- Pd-Cu-Ga compound Pd2CuGa8 [C2/m, no. 12]: r²SCAN absorption of a small sphere in water (400 to 700 nm) 10 μm²/μm³, absorption of a small sphere in water (700 to 1350 nm) 3.1 μm²/μm³
- FeSbO4 [I-4m2, no. 119]: r²SCAN+U shifted to the HSE06 gap refractive index at 589 nm (across c) 2.08, refractive index at 589 nm (along c) 2.06
- C13H13N5O [P-1, no. 2]: HSE calculated band gap 4.2 eV
- SiTeCl [C2/m, no. 12]: r²SCAN+rVV10 mean electron mass 0.56 m_e